Computed values

Compound; Space group; Case; Functional; Result
Y-Pd-Zn compound YPd6Zn5; -; (010)-oriented film, ~12 Å thick ({110} of the parent tetragonal lattice); DFT-r2SCAN; work function 4.39 eV
Pt2Cu5Ge; Pbam; (100) surface, 5.2 Å film; PET-OMat-S (machine-learned potential); γ_surf 1.42 J m⁻²